crystal	space group	case	functional	remark	result
alpha-quartz SiO2	-	Ag_Si, charge -2, spin 1/2, about C2 symmetry, nucleus: O with 1 Si at 1.55 Å and 1 Ag at 2.19 Å, 2.19 Å from the atom with the most spin, mean of 2 alike	PBEsol on HSE06 geometries	-	isotropic ¹⁷O hyperfine coupling a -35.8 MHz; axial ¹⁷O hyperfine coupling b (A∥ = a + 2b) -15.4 MHz; quadrupole coupling eQVzz/h of ¹⁷O -2.99 MHz; net spin on the atom (in its Voronoi cell) 0.098 electrons
HfO2	Pca21	N_O, charge 0, spin 1/2, on the O site with 3 Hf at a mean 2.10 Å, about C1 symmetry, nucleus: O with 4 Hf at 2.12 to 2.26 Å, 2.8 Å from the atom with the most spin	PBEsol on HSE06 geometries	the electron may be partly the host's own	isotropic ¹⁷O hyperfine coupling a -6.72 MHz; axial ¹⁷O hyperfine coupling b (A∥ = a + 2b) -4.90 MHz; quadrupole coupling eQVzz/h of ¹⁷O -1.05 MHz; net spin on the atom (in its Voronoi cell) 0.031 electrons
alpha-Al2O3	R-3c	Y on Al's site, charge +1, spin 1/2, about C1 symmetry, nucleus: O with 4 Al at 1.84 to 1.98 Å, 2.71 Å from the atom with the most spin	PBEsol on HSE06 geometries	-	isotropic ¹⁷O hyperfine coupling a -1.82 MHz; axial ¹⁷O hyperfine coupling b (A∥ = a + 2b) -6.28 MHz; quadrupole coupling eQVzz/h of ¹⁷O 2.00 MHz; net spin on the atom (in its Voronoi cell) 0.037 electrons
InGaZnO4	P2/m	V_Ga, Ga and Zn ordered in rows, charge -2, spin 1/2, about Cs symmetry, nucleus: O with 2 Zn at 1.97 Å and 1 Ga at 2.15 Å, with the most spin	r2SCAN on HSE06 geometries	this charge is never the stable one; a lower, rearranged state exists; the state is in doubt; in a test radical the isotropic part was over 25% off the all-electron value	isotropic ¹⁷O hyperfine coupling a -93.3 MHz; axial ¹⁷O hyperfine coupling b (A∥ = a + 2b) -113 MHz